monoclinic ordered Sn0.5Ge0.25Si0.25O2 (C2/m, no. 12), Bi substitutional on Sn, 1 in 6; rSCAN (remark: doubtful); net spin moment of the cell 0.926 μB
tetragonal AlRu2Ta (P4/mmm, no. 123), (110)-oriented surface, 8.7 Å film; DFT-PBEsol; surface energy 2.66 J/m2
La3LuO6 (Cm), (010) surface, 5.8 Å film; DFT-r2SCAN (remark: doubtful: the cell's symmetry or starting geometry may have kept it from a lower structure); electron affinity 1.01 eV
rhombohedral ordered In0.25Ga0.25Al0.5Sb (R3m, no. 160); PET-MAD-S 1.6 (machine-learned potential); lowest optical phonon at the zone centre (negative if imaginary) 31.11 cm⁻¹
La3Sc (P63/mmc), (0001) surface, 11.3 Å film; DFT (LDA); work function 3.59 eV
tetragonal LiSb (P4/mmm, no. 123), Au substitutional on Li, 1 in 16; DFT-r2SCAN (remark: doubtful); density of states within about 0.4 eV of the Fermi level 0.339 states/eV per atom
orthorhombic strontium chloride (SrCl2) (Pnnm, no. 58), (100)-oriented surface, 16.5 Å film; DFT-PBEsol; electron affinity 2.52 eV
orthorhombic ordered NiGe0.5Si0.5 (Pmn21, no. 31); DFT-PBEsol; formation energy -0.48 eV/atom
rhombohedral chromium(III) fluoride (CrF3) (R-3c, no. 167); DFT (LDA); volume 10.4 Å³/atom
SrGaSiH (P3m1), (11-20) surface, 6.3 Å film; DFT-r2SCAN; distance between the film's outermost nuclei 6.231 Å
orthorhombic NiAsP (Pca21, no. 29), neutral Ni vacancy, 24-atom cell, from the pure elements; DFT-PBEsol; formation energy 3.65 eV
tetragonal iron(II) sulfide (FeS) (P4/nmm, no. 129), two-dimensional crystal, 3 layers; PBE+D3(BJ) (remark: doubtful); density of states within about 0.2 eV of the Fermi level 0.530 states/eV per atom
NiAgCu2 (P-3m1), (10-10) surface, 4.6 Å film; DFT-PBE; work function 4.78 eV
Ga5P2As2Sb (I-4m2), (100) surface, 8.0 Å film; DFT-PBEsol; electron affinity 4.10 eV
monoclinic BiSbSe2Te (Cm, no. 8); PBE+D3(BJ); hole mass (harmonic mean over directions) 0.136 m_e
tetragonal lanthanum dicarbide (I4/mmm, no. 139), (110)-oriented surface, 16.8 Å film; DFT-r2SCAN; density of states within about 0.2 eV of the Fermi level 0.335 states/eV per atom
GaAl2BP4 (Pmm2), Ge substituting for B, 1 in 4; DFT-PBEsol (remark: doubtful); substitution energy -0.47 eV
rhombohedral PbMgO3 (R3c, no. 161), Ag substitutional on Mg, 12.5% Ag; DFT-PBEsol; lattice constant a 5.445 Å; lattice constant c 14.42 Å; mean distance from the doped site to its 6 nearest neighbours 2.241 Å; change in volume per atom 1.888 %
rhombohedral NbInO3 (R3m, no. 160); DFT (LDA) (remark: doubtful: it includes the strain energy of another functional's geometry); formation energy -2.38 eV/atom
monoclinic Mg2Sr2Ba2P3Cl3 (Cm, no. 8); DFT-PBE (remark: doubtful: it includes the strain energy of another functional's geometry); energy of mixing from Ba4Mg2P3Cl3 and Sr4Mg2P3Cl3 in the C2/m structure 2.778 meV/atom
tetragonal AuPt (P4/mmm, no. 123); r²SCAN+D3(BJ); bulk modulus 221 GPa
orthorhombic NiPdGeSi (Pmn21, no. 31), Al substitutional on Ge, 1 in 8; DFT-PBEsol; substitution energy -0.51 eV
hexagonal MoTiN2 (P-6m2, no. 187), (11-20)-oriented surface, 8.7 Å film; DFT-PBE; density of states within about 0.2 eV of the Fermi level 0.674 states/eV per atom
cubic TlScRb2Cl6 (Fm-3m, no. 225); DFT-PBE (remark: doubtful: it includes the strain energy of another functional's geometry); formation energy -1.87 eV/atom